Computed values

NiCuAl3 (P-3m1), (11-20) surface, 8.1 Å film
functional: SevenNet-l3i5 (machine-learned potential)
E_surf: 1.3 J/m^2